Within DFT-r2SCAN, the (0001) surface of PdAu2Zn2 (space group R-3m) (9.5 Å film) is found to have a mean distance to the closest neighbouring atom of 2.578 Å, a distance between the top and bottom atomic planes of the slab of 7.835 Å and a minimum nearest-neighbour distance of 2.538 Å.
A neutral interstitial neon atom in ScAsO3 (space group R3m, #160) (35 atoms per supercell) was studied in DFT-HSE06, where its calculated widest band gap in the vicinity of the Fermi level equals 5.664 eV and its calculated electronic gap between occupied and empty levels equals 5.664 eV.
Sr substituting for Ca (14-fold site) in Ca9Sn3O2 (space group P-3m1) (1 in 18) was studied in DFT-HSE06, where its substitution energy equals 0.25 eV.
Within BEEF-vdW, Zn6AuPt2 (001) (space group C2/m, #12) (15.7 Å slab) (remark: doubtful: it includes the strain energy of another functional's geometry) is found to have a surface energy per unit area of 0.96 J m⁻².
Within DFT-PBEsol, the (001) surface of CdSnO3 (space group Pnma) (11.0 Å film) is found to have a surface energy per unit area of 1.23 J m⁻².
Zn2ZrMg (110) (space group P4/mmm, #123) (8.7 Å slab) was studied in DFT-HSE06 (remark: doubtful: it includes the strain energy of another functional's geometry), where its surface energy per unit area equals 1.25 J m⁻².
A sheet of La2GeI2 (space group R-3m) (3 layers) was studied in HSE06+D3, where its calculated electronic band gap equals 0.76 eV.
Within DFT-r2SCAN, a neutral thallium-site vacancy (site 2 of 2) in Tl3FrI4 (space group Cmmm, #65) (32 atoms per supercell) is found to have a mean radial shift ⟨Δr⟩ of the defect's first neighbours (negative if inward) of 0.301 Å and a maximum change in position of a host atom of 0.376 Å.
Cs2PtF4Cl2 (space group I4/mmm) was studied in DFT-PBEsol, where its minimum optical phonon frequency ω_min at the Γ point (imaginary modes negative) equals 29.35 1/cm, its ε_∞ (isotropic average) equals 2.837 and its mean long-wavelength refractive index equals 1.685.
A neutral antimony-site vacancy (site 1 of 2) in K2Sb2SeTe3 (space group P1, #1) (vs. pure elements, 32 atoms/cell) was studied in DFT-PBEsol, where its E_f equals 1.74 eV.
A scandium atom occupying a titanium lattice site in Mo4Ti (space group R-3m, #166) (1-in-7 replacement) was studied in rMS-RPBEl (remark: doubtful: it includes the strain energy of another functional's geometry), where its substitution energy equals 1.11 eV.
Cu3YMg3 (0001) (space group P6_3/m, #176) (4.4 Å slab) was studied in DFT-PBEsol, where its surface energy per unit area equals 1.13 J m⁻².
MgGa2Te4 (space group I-42m) was studied in OFR2, where its m_e* equals 0.13 m0.
In substituting for Pd in ScPd (space group Pm-3m) (1 in 16) was studied in DFT-PBEsol, where its electronic density of states near the Fermi level (within about 0.4 eV) equals 0.724 states/eV per atom.
Within vdW-DF-C09, Cu5V (space group P2/m, #10) is found to have an electronic density of states near the Fermi level (within about 0.4 eV) of 0.718 states/eV per atom, a spin polarization P close to the Fermi level of 27.16 % and a maximum local spin moment of 1.818 Bohr magnetons.
Within PBEsol+DMFT, Pd3Se2 (0001) (space group R32, #155) (5.2 Å slab) is found to have a highest long-lived on-site d-electron moment in the paramagnetic (PM) phase of 0.073 Bohr magnetons, a highest instantaneous on-site magnetic moment of the d electrons of 0.830 Bohr magnetons and a quasiparticle mass renormalisation of 1.110.